Calculated properties

According to r2SCAN meta-GGA, cobalt sulfarsenide (Pca21) (at a temperature of 300 K) has a lattice thermal conductivity of 29 W/(m K), an isotopically pure lattice thermal conductivity of 30 W/(m K), a lattice thermal conductivity in 100 nm grains of 16 W/(m K), a lattice thermal diffusivity of 12 mm²/s, an isochoric heat capacity of 2.50 MJ/(m³ K) and a heat capacity weighted anharmonic linewidth percent of frequency of 0.23.